Calculated properties

The reaction N-H* + MoOCl4 → N-MoOCl3* + HCl on (101) face of α-cristobalite (SiO2) bearing 4.9 NH2 groups per square nanometer (A = 1.63 nm², P = 10 Pa) was studied in transition-state theory on rev-vdW-DF2//r²SCAN+rVV10 (remark: this method missed its lab check on sticking probabilities; the adsorbed by-product has given its proton to another atom; the slab has a lower form; the surface is metastable, as it has a lower form), where its log10(k_rev/s⁻¹) at 250 °C equals 5.0.

Within transition-state theory on optB88-vdW//r²SCAN+rVV10, the reaction [C2H5S]* + Ru(EtCp)2 → EtCp* + [C2H5S]Ru(EtCp) (Ru(EtCp)2 = bis(ethylcyclopentadienyl)ruthenium) at a full inhibitor layer of diethyl disulfide (bound by Et2S2 → 2 C2H5S*; 2.8 per nm²), less one molecule per cell, on bare TiN(100) surface (A = 1.78 nm², P = 10 Pa) (remark: not checked against measurements; from a constrained structure, not a true saddle; the constraint may raise the top; with estimated vibrations) is found to have a log k (base 10, k in s⁻¹) for the surface reaction from the adsorbed state at 250 °C of -10.5.

The reaction Ru(acac)3 → C15H20O6Ru* + H* (by C-H scission; Ru(acac)3 = tris(acetylacetonato)ruthenium) at a full inhibitor layer of acetic acid (bound by AcOH → C2H3O2* + ½ H2; 7.6 per nm²) on bare (0001) face of ruthenium (A = 1.57 nm², P = 10 Pa) was studied in transition-state theory on r²SCAN+rVV10 (remark: not checked against measurements; a higher saddle may lie on the way; a product has no bond to the surface, and might desorb; the inhibitors move aside, over an unknown barrier; with estimated vibrations), where its log10(k_rev/s⁻¹) at 250 °C equals -0.8.

The reaction O-H* + Hf(NMe2)4 → O-Hf(NMe2)3* + HNMe2 (Hf(NMe2)4 = tetrakis(dimethylamido)hafnium) at a full inhibitor layer of (3-aminopropyl)triethoxysilane (bound by APTES + H* → SiC7H18NO2* + C2H6O; 1.7 per nm²) on amorphous HfO2 with 6.7×10¹⁴ OH/cm² (surface cell area 1.19 nm²) was studied in HSE06-D3(BJ)//r²SCAN+rVV10 (remark: not checked against measurements; one patch of a glass that a learned potential made), where its ΔE_rxn (separated reactants → adsorbed products) equals 0.22 eV.

Within rev-vdW-DF2//r²SCAN+rVV10, the reaction [C3H2N2]H* + Hf(NMe2)4 → [C3H2N2]Hf(NMe2)3* + HNMe2 (Hf(NMe2)4 = tetrakis(dimethylamido)hafnium) at a full inhibitor layer of imidazole (bound by imidazole → C3H3N2* + ½ H2; 6.1 per nm²), less one molecule per cell, on bare (110) face of tungsten (surface cell area 1.48 nm²) (remark: not checked against measurements) is found to have a transition-state energy relative to the separated reactants of 0.41 eV, an activation barrier from the adsorbed state of 1.43 eV, a ΔE_rxn (separated reactants → adsorbed products) of 0.07 eV and a ΔE_rxn (separated reactants → separated products) of -0.12 eV.

Within transition-state theory on r²SCAN+rVV10, bis(ethylcyclopentadienyl)ruthenium adsorbed on a full inhibitor layer of butylphosphonic acid (bound by BuPO3H2 → PC4H10O3* + ½ H2; 5.4 per nm²), less one molecule per cell, on bare (111) face of copper (surface cell area 1.48 nm²) (remark: not checked against measurements; the reference layer relaxed to a lower form; with estimated vibrations) is found to have a log10 k_des (k_des in s⁻¹) for desorption of the intact molecule at 150 °C of 12.6.